Simulation summary

With r²SCAN, we obtain for HfZrSi2 in Pmc21 a per-atom electron population of the occupied Hf(5d) states of 3.3, an occupied Hf 5d band center relative to the Fermi level of -2.62 eV, a per-atom electron population of the occupied Zr(4d) states of 3.3, an occupied Zr 4d band center relative to the Fermi level of -2.50 eV, a per-atom electron population of the occupied Si(3p) states of 2.9 and an occupied Si 3p band center relative to the Fermi level of -3.95 eV. With r²SCAN+rVV10, we obtain for NaLiAc2Te4 in P2/m a per-atom electron population of the occupied Ac(6d) states of 1.9, a per-atom electron population of the occupied Ac(5f) states of 0.4, a centroid of the occupied Ac 5f PDOS (E_VBM = 0) of -2.04 eV, a per-atom electron population of the occupied Te(5s) states of 1.7, a centroid of the occupied Te 5s PDOS (E_VBM = 0) of -9.77 eV and a per-atom electron population of the occupied Te(5p) states of 4.7. With r²SCAN, we obtain for Sc12FeIn3 in Cmmm a per-atom electron population of the occupied Sc(3d) states of 1.9, an occupied Sc 3d band center relative to the Fermi level of -1.09 eV, a per-atom electron population of the occupied Fe(3d) states of 6.5, an occupied Fe 3d band center relative to the Fermi level of -2.87 eV, a per-atom electron population of the occupied In(5s) states of 1.3 and an occupied In 5s band center relative to the Fermi level of -5.88 eV. Calculations on Rb3Dy2ErO6 in C2/m with r²SCAN yield a per-atom electron population of the occupied Rb(4p) states of 5.9, a centroid of the occupied Rb 4p PDOS (E_VBM = 0) of -10.00 eV, a per-atom electron population of the occupied Dy(5d) states of 1.3, a centroid of the occupied Dy 5d PDOS (E_VBM = 0) of -1.63 eV, a per-atom electron population of the occupied Er(5d) states of 1.3 and a centroid of the occupied Er 5d PDOS (E_VBM = 0) of -1.61 eV.